DFT results

compound, case, method, remark, result
vacuum-separated ZrO2 (111) slab containing 5 cation layers and constructed from the monoclinic structure (space group P21/c), after adsorption of 3 H2O per 49 Å² on each of the two surfaces, r²SCAN+rVV10, not checked against measurements, "CN_eff (cation layer 1 from the surface, two-face average) 6.5; CN_eff (cation layer 2 from the surface, two-face average) 6.6; CN_eff (cation layer 3 from the surface, two-face average) 6.7"
vacuum-separated Hf0.5Zr0.5O2 (111) slab containing 5 cation layers and constructed from the monoclinic structure (space group P21/c), "49 Å² surface cell with 1 × (3 O replaced with 2 N) on top and the same number on the bottom, alternating planes of Hf and Zr", r²SCAN+rVV10, not checked against measurements, "effective coordination number CN_eff for cation plane 1, starting from the termination with the higher vacuum level 5.1; effective coordination number CN_eff for cation plane 2, starting from the termination with the higher vacuum level 6.5; effective coordination number CN_eff for cation plane 3, starting from the termination with the higher vacuum level 6.7; effective coordination number CN_eff for cation plane 4, starting from the termination with the higher vacuum level 6.6; effective coordination number CN_eff for cation plane 5, starting from the termination with the higher vacuum level 5.3"
suspended 6-cation-layer-thick membrane cut parallel to the (101) plane of polar orthorhombic HfO2 (Pmn2_1), "indexed with a = 3.4 Å, b = 5.1 Å, c = 3.8 Å, 1 × (adsorbed F⁻ on the P+ face, F_O on the P− face) per 26 Å² cell", r²SCAN+rVV10, not checked against measurements; it may have no barrier to the lower form; only metastable, ECN of cation layer 1 from the P+ surface 5.4; ECN of cation layer 2 from the P+ surface 6.8; ECN of cation layer 3 from the P+ surface 6.7; ECN of cation layer 4 from the P+ surface 6.8; ECN of cation layer 5 from the P+ surface 6.8; ECN of cation layer 6 from the P+ surface 5.8